{"formula": "TiMnAl (121)", "sg": "Imma, orthorhombic", "xc": "r²SCAN", "surface energy [J/m2]": 1.83}
{"formula": "Hf2In4Sn (210)", "sg": "P4/mbm, tetragonal", "xc": "GGA-PBEsol", "surface energy [J/m2]": 1.10}
{"formula": "Co2NbAl (11-20)", "sg": "P6_3/mmc, hexagonal", "xc": "r²SCAN", "surface energy [J/m2]": 2.59}
{"formula": "Ba3Ca3CuSb2 (21-30)", "sg": "P-62m, hexagonal", "xc": "r²SCAN", "remark": "perhaps lowered by a distortion", "surface energy [J/m2]": 0.56}
{"formula": "Cs2UO4 (001)", "sg": "Pnma, orthorhombic", "xc": "r2SCAN+rVV10", "surface energy [J/m2]": 0.33}
{"formula": "La23TcO24(O2)12 (021)", "sg": "Pm, monoclinic", "xc": "r²SCAN", "surface energy [J/m2]": 0.61}
{"formula": "Sr2BeMnO5 (120)", "sg": "Imma, orthorhombic", "xc": "r²SCAN", "surface energy [J/m2]": 1.27}
{"formula": "Na16Hg3Te8 (0001)", "sg": "R3m, rhombohedral", "xc": "r2SCAN+rVV10", "surface energy [J/m2]": 0.23}
{"formula": "Al2GeC (20-21)", "sg": "P6_3/mmc, hexagonal", "xc": "r²SCAN", "surface energy [J/m2]": 1.12}
{"formula": "Ca3IrO6 (21-34)", "sg": "R-3, rhombohedral", "xc": "r²SCAN", "surface energy [J/m2]": 1.14}
{"formula": "ZnSiO3", "sg": "Cmme", "case": "(100) surface", "xc": "r²SCAN", "surface energy [J/m2]": 0.94}
{"formula": "3R-MoSe2 (0001)", "xc": "r2SCAN+rVV10", "surface energy [J/m2]": 0.19}
{"formula": "Ba2Sc2O5 (010)", "sg": "Cmmm, orthorhombic", "xc": "r²SCAN", "surface energy [J/m2]": 0.80}
{"formula": "GdAgHg7Cd3Te4Se8 (110)", "sg": "P1, triclinic", "xc": "r2SCAN+rVV10", "surface energy [J/m2]": 0.30}
{"formula": "Cs4Li4Cu2Ga2Se5S3 (221)", "sg": "P2, monoclinic", "xc": "r²SCAN", "remark": "may be polar", "surface energy [J/m2]": 0.33}
{"formula": "Be2GeSiN4", "sg": "I-42m", "case": "(102) surface", "xc": "r²SCAN", "surface energy [J/m2]": 2.49}